DFT results

r2SCAN with semicore states gives a Ga atom (bonded to 4 O at 1.82 to 1.90 Å) in non-crystalline Ga-Zn oxide of metal composition Ga:Zn = 1:1 (defect-free quenched configuration #5) (remark: such values missed their lab check; a learned potential made the glass) a quadrupole interaction constant C_Q of the ⁷¹Ga nucleus of 11.5 MHz.
LAK on r2SCAN geometries gives a Ga atom (bonded to 4 O; 3.80 Å from the defect) at an O vacancy with one H 3.4 Å away (charge +1; as H on metal; the missing O was bonded to 2 Ga and 1 Zn; the metals nearest to the vacant site are Ga at 1.7 Å, Ga at 2.0 Å, Zn at 2.1 Å, Ga at 3.3 Å and Zn at 3.4 Å) in non-crystalline Ga-Zn oxide of metal composition Ga:Zn = 2:1 (remark: such values missed their lab check; a learned potential made the glass) a quadrupole interaction constant C_Q of the ⁷¹Ga nucleus of 21.8 MHz.
LAK on r2SCAN geometries gives a Ga atom (with a share of the trapped electrons; neighbours O at 1.89, 1.91 and 1.98 Å; nearest metal Ga at 2.52 Å; 1.63 Å from the defect) at an O vacancy (charge 0; the missing O was bonded to 2 Ga and 1 Zn; nearest metals Ga at 1.5 Å, Ga at 1.6 Å, Zn at 2.7 Å, Ga at 3.0 Å and Ga at 3.5 Å) in amorphous oxide with a metal composition of In:Ga:Zn = 1:4:1 (remark: such values missed their lab check; a learned potential made the glass) a quadrupole interaction constant C_Q of the ⁷¹Ga nucleus of -25.7 MHz and an EFG asymmetry parameter η of 0.58.
LAK on r2SCAN geometries predicts that a Ga atom (bonded to 4 O at 1.82 to 1.91 Å) (the lower in coupling of 2 such) in non-crystalline In-Ga oxide of metal composition In:Ga = 1:2 (defect-free quenched configuration #3) (remark: such values missed their lab check; a learned potential made the glass) has a quadrupole interaction constant C_Q of the ⁷¹Ga nucleus of -14.3 MHz.
r2SCAN gives a Ga atom (bonded to 4 O; 3.22 Å from the defect) at an O vacancy holding one H (charge -1; as H on metal; the missing O was bonded to 1 In and 2 Ga; nearest metals Ga at 1.9 Å, Ga at 1.9 Å, Zn at 3.0 Å, Ga at 3.1 Å and Ga at 3.2 Å) in amorphous oxide with a metal composition of In:Ga:Zn = 1:2:1 (remark: such values missed their lab check; a learned potential made the glass; it may ionize in a larger cell; metals trap two of the electrons, and in HSE06 such forms are almost never as stable as charge +1; includes a lasting rearrangement of the glass) a quadrupole interaction constant C_Q of the ⁷¹Ga nucleus of 16.2 MHz and an EFG asymmetry parameter η of 0.87.
LAK on r2SCAN geometries predicts that a Ga atom (bonded to 5 O at 1.87 to 1.95 Å) in non-crystalline Ga-Zn oxide of metal composition Ga:Zn = 5:1 (defect-free quenched configuration #7) (remark: such values missed their lab check; a learned potential made the glass) has a quadrupole interaction constant C_Q of the ⁷¹Ga nucleus of 24.3 MHz.
HSE06 on r2SCAN geometries gives a Ga atom (bonded to 4 O; 2.38 Å from the defect) at interstitial H (charge -1; as H on metal; nearest metals In at 1.8 Å, In at 2.3 Å, Ga at 2.4 Å, Ga at 2.6 Å and Ga at 2.9 Å) in non-crystalline In-Ga oxide of metal composition In:Ga = 3:1 (remark: such values missed their lab check; a learned potential made the glass; it may ionize in a larger cell; usually not the lowest form at this charge; the sign means little, as η is near 1) a quadrupole interaction constant C_Q of the ⁷¹Ga nucleus of -12.3 MHz.
HSE06 on r2SCAN geometries gives a Ga atom (bonded to 4 O; 2.42 Å from the defect) at interstitial H (charge -1; as a hydroxyl; nearest metals Ga at 2.4 Å, Ga at 2.4 Å, Zn at 2.6 Å, Ga at 3.2 Å and Ga at 3.3 Å) in a-InGaZnO4 obtained at a quenching rate of 3 K ps⁻¹ (remark: such values missed their lab check; a learned potential made the glass; it may ionize in a larger cell; metals trap two of the electrons, and in HSE06 such forms are almost never as stable as charge +1; the sign means little, as η is near 1) a quadrupole interaction constant C_Q of the ⁷¹Ga nucleus of -16.3 MHz.
LAK on r2SCAN geometries gives a Ga atom (bonded to 4 O; 3.70 Å from the defect) at an O vacancy holding two H (charge 0; as two H on metals; the missing O was bonded to 1 In and 2 Ga; nearest metals Ga at 1.6 Å, Ga at 2.1 Å, In at 2.4 Å, Ga at 3.2 Å and Ga at 3.6 Å) in non-crystalline In-Ga oxide of metal composition In:Ga = 1:5 (remark: such values missed their lab check; a learned potential made the glass) a quadrupole interaction constant C_Q of the ⁷¹Ga nucleus of 8.9 MHz.
HSE06 on r2SCAN geometries gives a Ga atom (bonded to 4 O; 3.89 Å from the defect) at an O vacancy holding one H (charge +1; as H on metal; the missing O was bonded to 3 Ga; nearest metals Ga at 1.9 Å, Ga at 2.2 Å, Ga at 2.6 Å, Ga at 2.7 Å and Ga at 2.9 Å) in amorphous Ga2O3 (remark: such values missed their lab check; a learned potential made the glass) a quadrupole interaction constant C_Q of the ⁷¹Ga nucleus of 21.7 MHz.
r2SCAN with semicore states gives a Ga atom (bonded to 4 O at 1.81 to 1.90 Å) in amorphous In-Ga oxide (In:Ga = 2:1) (defect-free, quenched sample 6) (remark: such values missed their lab check; a learned potential made the glass) a quadrupole interaction constant C_Q of the ⁷¹Ga nucleus of 21.1 MHz.
LAK on r2SCAN geometries gives a Ga atom (bonded to 5 O at 1.84 to 2.11 Å) in amorphous oxide with a metal composition of In:Ga:Zn = 2:3:1 (defect-free quenched configuration #5) (remark: such values missed their lab check; a learned potential made the glass; the sign means little, as η is near 1) a quadrupole interaction constant C_Q of the ⁷¹Ga nucleus of 6.1 MHz.
r2SCAN predicts that a Ga atom (bonded to 4 O; 2.41 Å from the defect) at interstitial H (charge +1; as a hydroxyl; nearest metals Ga at 2.3 Å, Ga at 2.4 Å, Ga at 2.7 Å, Ga at 2.8 Å and In at 2.9 Å) in non-crystalline In-Ga oxide of metal composition In:Ga = 1:1 (remark: such values missed their lab check; a learned potential made the glass) has a quadrupole interaction constant C_Q of the ⁷¹Ga nucleus of -14.3 MHz and an EFG asymmetry parameter η of 0.68.
HSE06 on r2SCAN geometries gives a Ga atom (bonded to 4 O; 3.92 Å from the defect) at an O vacancy (charge 0; the missing O was bonded to 2 Ga and 2 Zn; nearest metals Ga at 1.5 Å, Zn at 1.6 Å, Zn at 2.3 Å, Ga at 2.7 Å and Ga at 3.5 Å) in amorphous oxide with a metal composition of In:Ga:Zn = 1:3:6 (remark: such values missed their lab check; a learned potential made the glass) a quadrupole interaction constant C_Q of the ⁷¹Ga nucleus of 20.8 MHz.
HSE06 on r2SCAN geometries predicts that a Ga atom (bonded to 4 O; 3.51 Å from the defect) at interstitial H (charge +1; as a hydroxyl; nearest metals Zn at 2.4 Å, In at 2.6 Å, Zn at 2.8 Å, Ga at 3.2 Å and Ga at 3.4 Å) in amorphous oxide with a metal composition of In:Ga:Zn = 3:2:1 (remark: such values missed their lab check; a learned potential made the glass) has a quadrupole interaction constant C_Q of the ⁷¹Ga nucleus of 23.4 MHz.
HSE06 on r2SCAN geometries predicts that a Ga atom (bonded to 4 O; 2.46 Å from the defect) at interstitial H (charge +1; as a hydroxyl; nearest metals Zn at 2.3 Å, Zn at 2.4 Å, Ga at 2.5 Å, Zn at 2.5 Å and Zn at 2.5 Å) in non-crystalline Ga-Zn oxide of metal composition Ga:Zn = 1:2 (remark: such values missed their lab check; a learned potential made the glass) has a quadrupole interaction constant C_Q of the ⁷¹Ga nucleus of -13.1 MHz.